Relaxed structures from a DFT study of P on Ga's site at the Ga core of the 30° Shockley partial in GaAs (F-43m)

They can include metastable forms and reference structures, such as a clean host or a free molecule. Learned potentials proposed many of the starting structures, and made any amorphous part.

The defect in the dipole's cell (As288Ga287P), relaxed in r2SCAN:
576
Lattice="21.4436 -19.6645 0.9696 20.3312 19.6645 -0.8532 0 0 16.0337" pbc="T T T"
As 12.494 9.399 -0.366
Ga 28.731 10.232 -0.275
As 17.191 6.129 -0.191
Ga 19.507 6.942 -0.154
Ga 26.452 6.954 -0.203
As 19.488 9.397 -0.166
As 26.43 9.399 -0.203
Ga 14.825 10.208 -0.24
Ga 21.804 10.215 -0.156
As 14.853 12.676 -0.214
Ga 24.21 3.68 -0.098
As 24.151 6.129 -0.149
As 21.812 12.668 -0.121
Ga 17.186 13.484 -0.133
Ga 24.126 13.492 -0.143
As 24.158 15.943 -0.068
Ga 15.155 0.389 0.035
Ga 22.043 0.403 0.048
As 17.244 15.943 -0.045
Ga 19.579 16.776 -0.015
As 12.894 -0.441 0.063
Ga 26.865 -2.855 0.235
Ga 12.954 -2.894 0.263
As 31.629 -3.597 0.369
Ga 10.733 -6.253 0.472
Ga 31.624 -6.094 0.488
As 10.718 -3.849 0.474
As 8.403 -7.002 0.609
Ga 6.133 -2.874 0.742
Ga 33.967 -2.857 0.815
As 6.211 -0.412 0.933
P 32.129 0.685 0.92
Ga 3.955 0.418 0.978
As 41.178 -0.424 1.118
Ga 38.902 0.424 1.174
As 4.228 2.874 1.212
As 34.196 -0.352 1.281
Ga 6.598 3.661 1.289
As 6.643 6.13 1.376
Ga 34.554 3.737 1.454
As 34.522 6.173 1.522
Ga 8.989 6.916 1.547
As 32.232 2.918 1.648
Ga 11.328 10.239 1.611
As 11.415 2.789 1.672
As 13.685 6.118 1.713
Ga 29.912 6.99 1.682
As 29.902 9.425 1.707
Ga 13.727 3.653 1.784
Ga 27.66 3.701 1.826
As 27.621 6.147 1.796
Ga 16.008 6.938 1.798
As 15.998 9.4 1.778
As 22.961 9.394 1.844
Ga 18.323 10.211 1.835
Ga 25.269 10.213 1.809
As 25.268 12.658 1.843
As 9.512 -0.615 1.945
As 18.432 2.855 1.9
As 25.38 2.86 1.913
Ga 20.736 3.674 1.915
As 20.677 6.126 1.858
Ga 22.984 6.945 1.852
As 18.34 12.669 1.871
Ga 20.663 13.489 1.893
As 30.254 -0.324 1.982
Ga 11.702 0.354 2.045
Ga 18.578 0.404 2.047
Ga 25.538 0.412 2.024
As 20.711 15.944 1.977
Ga 23.033 16.779 1.961
As 16.292 -0.42 2.074
As 23.241 -0.417 2.058
As 18.732 -16.78 2.208
Ga 21.055 -15.951 2.179
As 21.052 -3.684 2.187
Ga 16.403 -2.871 2.199
Ga 23.362 -2.869 2.192
As 21.116 -13.496 2.252
Ga 16.508 -12.674 2.302
Ga 23.442 -12.678 2.265
As 16.505 -10.226 2.328
As 23.464 -10.218 2.29
Ga 18.818 -9.406 2.287
Ga 25.792 -9.404 2.336
As 18.796 -6.955 2.268
As 25.791 -6.936 2.306
Ga 14.161 -6.151 2.335
Ga 21.108 -6.138 2.254
As 14.113 -3.704 2.272
As 28.096 -3.631 2.282
Ga 30.444 -2.82 2.331
Ga 28.122 -6.114 2.375
As 30.45 -10.265 2.478
Ga 11.886 -9.44 2.455
As 11.873 -7.009 2.477
As 32.791 -6.94 2.532
Ga 9.556 -2.966 2.461
Ga 7.243 -6.189 2.63
Ga 35.128 -6.151 2.741
As 7.255 -3.756 2.698
As 35.172 -3.671 2.821
Ga 37.534 -2.884 2.93
Ga 7.533 0.379 2.931
As 2.816 -0.421 2.973
Ga 0.542 0.421 3.031
As 37.694 -0.417 3.146
Ga 35.44 0.494 3.281
As 7.789 2.827 3.299
As 35.624 2.928 3.47
Ga 10.167 3.58 3.601
As 10.163 6.071 3.584
Ga 33.391 6.985 3.553
As 12.494 9.402 3.643
Ga 31.056 3.737 3.704
As 31.085 6.174 3.66
Ga 12.49 6.921 3.69
Ga 28.739 10.232 3.724
As 14.931 2.844 3.829
As 17.188 6.126 3.818
Ga 26.453 6.96 3.805
As 19.488 9.396 3.841
As 26.433 9.404 3.802
Ga 14.822 10.22 3.766
As 14.842 12.692 3.792
As 21.914 2.855 3.93
As 28.799 2.897 3.859
Ga 17.244 3.669 3.883
Ga 24.208 3.682 3.908
As 24.153 6.131 3.856
Ga 19.506 6.94 3.854
Ga 21.804 10.215 3.852
As 21.816 12.669 3.887
Ga 17.179 13.49 3.873
Ga 24.132 13.493 3.863
As 24.173 15.945 3.938
As 26.73 -0.413 4.045
Ga 22.055 0.404 4.039
Ga 29.014 0.47 4.008
As 17.229 15.951 3.962
Ga 19.566 16.778 3.992
As 12.807 -0.445 4.107
As 19.765 -0.417 4.054
Ga 15.096 0.393 4.056
As 22.188 -16.783 4.175
Ga 24.527 -15.959 4.19
Ga 17.618 -15.937 4.234
As 17.577 -3.691 4.204
As 24.553 -3.68 4.218
Ga 19.875 -2.869 4.177
As 17.649 -13.488 4.297
As 24.591 -13.501 4.271
Ga 19.968 -12.672 4.264
Ga 26.929 -12.698 4.338
As 19.978 -10.219 4.289
Ga 15.353 -9.41 4.343
Ga 22.297 -9.405 4.289
As 15.329 -6.965 4.328
As 22.281 -6.949 4.267
Ga 17.632 -6.141 4.271
Ga 24.602 -6.139 4.294
Ga 12.945 -2.892 4.274
Ga 26.873 -2.864 4.256
As 13.051 -10.248 4.431
As 26.954 -10.23 4.354
As 29.296 -6.941 4.41
As 31.65 -3.608 4.422
Ga 29.287 -9.423 4.457
Ga 10.702 -6.171 4.482
Ga 31.625 -6.105 4.506
As 10.666 -3.729 4.487
As 8.398 -6.995 4.613
Ga 6.162 -2.897 4.744
Ga 34.008 -2.89 4.845
As 6.308 -0.436 4.899
Ga 4.027 0.411 4.966
As 41.131 -0.421 5.124
As 34.272 -0.431 5.234
Ga 38.847 0.423 5.187
As 4.242 2.871 5.215
Ga 6.605 3.666 5.29
As 6.646 6.133 5.379
Ga 34.545 3.794 5.512
As 34.539 6.217 5.551
Ga 8.991 6.914 5.555
Ga 11.327 10.237 5.623
Ga 32.213 0.662 5.678
As 11.395 2.792 5.679
As 32.233 3.036 5.716
As 13.681 6.112 5.723
Ga 29.912 6.982 5.691
As 29.903 9.42 5.703
Ga 13.721 3.643 5.797
As 27.615 6.154 5.804
Ga 16.005 6.936 5.804
As 15.996 9.4 5.781
Ga 18.322 10.211 5.84
Ga 25.269 10.21 5.818
As 18.435 2.855 5.907
As 25.364 2.86 5.921
Ga 20.739 3.673 5.922
Ga 27.637 3.713 5.868
As 20.678 6.125 5.865
Ga 22.986 6.943 5.86
As 22.961 9.393 5.852
As 18.34 12.669 5.873
As 25.266 12.655 5.854
Ga 20.663 13.49 5.897
Ga 18.59 0.404 6.037
Ga 25.511 0.411 6.028
As 20.713 15.945 5.976
Ga 23.035 16.781 5.962
As 16.307 -0.423 6.056
As 23.221 -0.42 6.056
As 30.133 -0.415 6.072
Ga 11.592 0.358 6.085
As 18.722 -16.783 6.224
Ga 21.048 -15.954 6.191
As 21.049 -3.684 6.195
Ga 16.406 -2.874 6.198
Ga 23.357 -2.871 6.199
As 21.108 -13.499 6.261
Ga 16.521 -12.652 6.32
Ga 23.435 -12.682 6.275
As 16.511 -10.209 6.342
As 23.456 -10.224 6.298
Ga 18.823 -9.398 6.298
Ga 25.783 -9.417 6.347
As 25.775 -6.955 6.317
As 18.797 -6.949 6.278
Ga 14.164 -6.155 6.336
Ga 21.108 -6.137 6.263
As 14.117 -3.708 6.273
As 28.066 -3.675 6.303
Ga 11.885 -9.444 6.445
As 11.874 -7.013 6.447
Ga 28.101 -6.143 6.391
Ga 30.402 -2.875 6.372
As 30.45 -10.267 6.488
As 32.79 -6.944 6.55
Ga 7.241 -6.195 6.641
Ga 9.541 -2.974 6.555
As 7.242 -3.763 6.725
Ga 35.127 -6.155 6.766
As 35.169 -3.686 6.867
Ga 37.525 -2.884 6.947
As 2.834 -0.418 6.947
As 9.574 -0.608 7.012
Ga 0.556 0.419 7.008
Ga 7.396 0.392 6.962
As 37.673 -0.418 7.179
Ga 35.397 0.463 7.332
As 7.766 2.829 7.308
As 35.609 2.912 7.493
Ga 10.157 3.57 7.617
As 10.158 6.063 7.596
Ga 33.378 7.01 7.581
As 31.064 6.217 7.692
Ga 12.486 6.917 7.7
As 12.494 9.397 7.652
Ga 28.733 10.227 7.725
As 14.94 2.84 7.837
Ga 31.035 3.791 7.754
As 17.191 6.13 7.825
Ga 26.451 6.957 7.821
As 19.488 9.397 7.849
As 26.43 9.4 7.811
Ga 14.825 10.209 7.775
As 14.852 12.675 7.802
As 21.91 2.853 7.941
As 28.788 2.895 7.866
Ga 17.247 3.673 7.889
Ga 24.205 3.679 7.925
As 24.151 6.128 7.865
Ga 19.508 6.942 7.862
Ga 21.804 10.215 7.86
As 21.811 12.669 7.894
Ga 17.185 13.485 7.879
Ga 24.126 13.491 7.872
As 24.157 15.943 7.947
Ga 22.042 0.402 8.048
Ga 28.904 0.456 8.022
As 17.243 15.943 7.964
Ga 19.577 16.776 7.996
As 12.895 -0.441 8.079
As 19.748 -0.417 8.063
As 26.646 -0.422 8.055
Ga 15.158 0.389 8.051
As 22.192 -16.785 8.178
Ga 24.531 -15.963 8.194
Ga 17.597 -15.945 8.248
As 17.569 -3.686 8.214
As 24.535 -3.691 8.226
Ga 19.869 -2.868 8.185
As 17.646 -13.493 8.311
As 24.591 -13.504 8.275
Ga 19.963 -12.677 8.275
Ga 26.93 -12.705 8.346
As 19.975 -10.224 8.298
Ga 22.292 -9.411 8.299
As 15.323 -6.957 8.34
As 22.273 -6.956 8.276
Ga 17.628 -6.136 8.281
Ga 24.591 -6.147 8.304
Ga 12.955 -2.894 8.278
Ga 26.847 -2.871 8.268
As 13.04 -10.22 8.446
As 26.953 -10.237 8.363
Ga 15.348 -9.402 8.356
As 29.292 -6.948 8.422
As 31.646 -3.611 8.442
Ga 29.285 -9.426 8.467
Ga 10.734 -6.255 8.485
Ga 31.621 -6.099 8.52
As 10.719 -3.85 8.488
As 8.404 -7.006 8.616
Ga 6.133 -2.875 8.757
Ga 34.002 -2.812 8.872
As 6.21 -0.413 8.947
Ga 3.953 0.417 8.99
As 41.178 -0.423 9.117
Ga 38.9 0.42 9.173
As 4.228 2.872 9.228
As 34.141 -0.363 9.282
Ga 6.598 3.659 9.306
As 6.643 6.128 9.393
Ga 34.487 3.767 9.531
As 34.533 6.199 9.558
Ga 8.988 6.914 9.565
Ga 11.328 10.237 9.631
As 11.415 2.789 9.689
As 32.189 3.006 9.712
As 13.686 6.117 9.73
Ga 29.894 7.024 9.708
As 29.894 9.451 9.718
Ga 13.728 3.652 9.801
As 27.614 6.149 9.817
Ga 16.009 6.938 9.814
As 15.998 9.4 9.793
Ga 25.271 10.214 9.827
As 18.433 2.856 9.917
As 25.368 2.861 9.935
Ga 20.738 3.672 9.934
Ga 27.654 3.7 9.895
As 20.678 6.126 9.874
Ga 22.987 6.943 9.87
As 22.962 9.394 9.86
Ga 18.323 10.211 9.85
As 18.34 12.669 9.885
As 25.268 12.659 9.859
Ga 20.662 13.49 9.909
As 9.512 -0.615 9.961
As 30.034 -0.411 10.003
Ga 25.481 0.41 10.047
As 20.709 15.944 9.99
Ga 23.032 16.778 9.976
As 16.297 -0.419 10.09
As 23.2 -0.423 10.07
Ga 11.702 0.353 10.062
Ga 18.585 0.405 10.061
As 18.729 -16.786 10.226
Ga 21.049 -15.956 10.195
As 21.042 -3.688 10.202
Ga 16.406 -2.87 10.215
Ga 23.347 -2.874 10.209
As 21.111 -13.502 10.269
Ga 16.508 -12.657 10.329
Ga 23.436 -12.687 10.282
As 16.509 -10.213 10.348
As 23.453 -10.23 10.307
Ga 18.819 -9.401 10.305
As 18.794 -6.952 10.285
As 25.766 -6.963 10.325
Ga 21.103 -6.139 10.272
As 14.115 -3.7 10.289
As 28.043 -3.688 10.309
Ga 25.779 -9.423 10.354
Ga 14.162 -6.147 10.352
Ga 28.089 -6.148 10.397
Ga 30.355 -2.833 10.35
Ga 32.157 0.665 10.4
As 30.45 -10.269 10.497
Ga 11.884 -9.43 10.476
As 11.873 -7.001 10.494
Ga 9.556 -2.967 10.476
As 32.794 -6.947 10.555
Ga 7.245 -6.193 10.642
As 7.255 -3.758 10.712
Ga 35.132 -6.158 10.765
As 35.189 -3.696 10.849
Ga 37.546 -2.892 10.948
Ga 7.532 0.378 10.948
As 2.814 -0.422 10.985
Ga 0.539 0.419 11.04
As 37.768 -0.437 11.161
Ga 35.495 0.375 11.254
As 7.788 2.825 11.316
As 35.617 2.859 11.472
Ga 10.166 3.579 11.618
As 10.163 6.069 11.601
Ga 33.38 7.008 11.579
Ga 31.073 3.862 11.722
As 31.052 6.271 11.701
Ga 12.49 6.919 11.708
As 12.496 9.399 11.661
Ga 28.735 10.241 11.745
As 14.932 2.844 11.847
As 17.19 6.126 11.835
Ga 26.454 6.963 11.827
As 26.432 9.408 11.822
Ga 14.825 10.214 11.786
As 14.848 12.682 11.812
As 28.836 2.867 11.868
Ga 17.245 3.668 11.901
Ga 24.207 3.68 11.934
As 24.154 6.131 11.875
Ga 19.507 6.94 11.871
As 19.489 9.396 11.858
Ga 21.805 10.215 11.868
As 21.816 12.669 11.903
Ga 17.183 13.484 11.892
Ga 24.132 13.493 11.88
Ga 28.887 0.388 12.01
As 21.912 2.855 11.952
As 17.238 15.941 11.981
As 24.171 15.946 11.955
Ga 19.571 16.775 12.011
As 12.81 -0.443 12.124
As 19.762 -0.416 12.077
As 26.615 -0.423 12.077
Ga 15.1 0.393 12.073
Ga 22.05 0.405 12.067
As 22.188 -16.785 12.189
Ga 17.583 -15.955 12.245
Ga 24.526 -15.962 12.206
As 17.577 -3.688 12.223
As 24.526 -3.696 12.236
Ga 19.875 -2.868 12.197
As 17.647 -13.501 12.313
As 24.59 -13.503 12.288
Ga 19.962 -12.681 12.281
As 19.972 -10.226 12.306
Ga 22.29 -9.413 12.307
As 15.331 -6.956 12.347
As 22.269 -6.959 12.285
Ga 24.586 -6.15 12.312
Ga 17.634 -6.137 12.29
Ga 12.946 -2.89 12.292
Ga 26.834 -2.869 12.271
Ga 26.928 -12.7 12.355
As 26.953 -10.233 12.37
Ga 15.354 -9.399 12.362
As 29.296 -6.943 12.424
As 31.654 -3.592 12.415
As 13.053 -10.228 12.454
Ga 29.287 -9.423 12.475
Ga 10.702 -6.166 12.5
Ga 31.623 -6.081 12.515
As 10.666 -3.725 12.504
As 8.397 -6.988 12.631
Ga 6.162 -2.9 12.76
Ga 34.032 -2.852 12.851
As 6.304 -0.437 12.915
Ga 32.23 0.653 12.891
Ga 4.021 0.41 12.983
As 41.155 -0.425 13.147
Ga 38.877 0.417 13.203
As 4.241 2.87 13.232
As 34.352 -0.434 13.275
Ga 6.604 3.665 13.307
As 6.646 6.133 13.397
Ga 34.509 3.765 13.485
As 34.543 6.197 13.553
Ga 8.991 6.915 13.573
Ga 11.328 10.241 13.637
As 11.395 2.792 13.696
As 32.229 2.978 13.661
As 13.681 6.111 13.74
Ga 29.897 7.02 13.725
As 29.895 9.449 13.738
Ga 13.72 3.643 13.814
Ga 27.665 3.697 13.85
As 27.616 6.147 13.823
Ga 16.006 6.934 13.823
As 15.998 9.397 13.801
Ga 25.269 10.212 13.837
As 18.435 2.856 13.926
As 25.377 2.862 13.943
Ga 20.739 3.673 13.943
As 20.679 6.126 13.884
Ga 22.986 6.944 13.878
As 22.961 9.394 13.87
Ga 18.323 10.209 13.859
As 18.342 12.667 13.894
As 25.265 12.657 13.872
Ga 20.665 13.489 13.916
As 30.221 -0.351 13.965
As 20.714 15.944 13.997
Ga 23.036 16.781 13.981
As 16.308 -0.422 14.076
As 23.209 -0.42 14.096
Ga 11.591 0.357 14.102
Ga 18.591 0.405 14.061
Ga 25.493 0.413 14.072
As 18.725 -16.787 14.228
Ga 21.047 -15.956 14.204
As 21.046 -3.685 14.216
Ga 16.407 -2.872 14.218
Ga 23.353 -2.871 14.222
As 21.11 -13.5 14.277
Ga 16.515 -12.656 14.328
Ga 23.435 -12.682 14.291
As 23.456 -10.224 14.315
Ga 18.822 -9.399 14.314
As 18.796 -6.95 14.297
As 25.777 -6.953 14.331
Ga 21.106 -6.137 14.283
As 14.118 -3.704 14.292
As 28.065 -3.666 14.302
Ga 30.375 -2.784 14.311
As 16.512 -10.212 14.357
Ga 25.783 -9.415 14.362
Ga 14.165 -6.15 14.355
Ga 28.101 -6.131 14.396
As 30.451 -10.266 14.505
Ga 11.884 -9.434 14.465
As 11.874 -7.005 14.468
As 32.792 -6.94 14.556
Ga 9.54 -2.973 14.573
Ga 7.241 -6.195 14.663
As 7.242 -3.763 14.744
Ga 35.13 -6.158 14.783
As 35.182 -3.688 14.869
Ga 37.54 -2.89 14.965
As 9.572 -0.607 15.03
As 2.836 -0.418 14.971
Ga 0.558 0.419 15.036
Ga 7.394 0.392 14.979
As 37.727 -0.43 15.209
Ga 35.454 0.426 15.294
As 7.765 2.829 15.325
As 35.627 2.884 15.457
Ga 10.156 3.57 15.634
As 10.158 6.063 15.613
Ga 33.383 7.004 15.569
Ga 31.087 3.77 15.679
As 31.077 6.203 15.698
Ga 12.486 6.918 15.716
Ga 29.008 0.446 15.949
As 14.939 2.84 15.855
As 28.829 2.891 15.862
Ga 17.246 3.673 15.907
As 21.914 2.854 15.961
As 19.749 -0.416 16.091
As 26.717 -0.407 16.071
As 22.191 -16.784 16.195
Ga 24.531 -15.961 16.211
As 17.57 -3.686 16.234
As 24.55 -3.682 16.244
Ga 19.87 -2.867 16.206
Ga 17.605 -15.949 16.251
As 17.649 -13.498 16.318
As 24.593 -13.502 16.292
Ga 19.965 -12.677 16.29
As 19.978 -10.223 16.314
Ga 22.296 -9.406 16.316
As 22.281 -6.951 16.294
Ga 17.628 -6.136 16.299
Ga 24.6 -6.139 16.319
Ga 26.931 -12.702 16.363
As 26.955 -10.232 16.378
Ga 15.35 -9.403 16.369
As 15.324 -6.958 16.357
As 29.296 -6.938 16.429
As 13.044 -10.225 16.46
Ga 29.287 -9.42 16.482
